HSE06 on r²SCAN geometries predicts that the anti-phase boundary on the (112) plane in cubic BP (F-43m, cubic) (two-boundary supercell (inequivalent boundaries), periodic length 30 Å) (remark: not checked against measurements) has a calculated BGN of 0.581 eV, a ΔE_v relative to the perfect crystal of 0.214 eV, a conduction-band-edge shift with respect to the defect-free crystal, ΔE_CBM of -0.367 eV and a calculated band gap of the perfect crystal of 1.959 eV.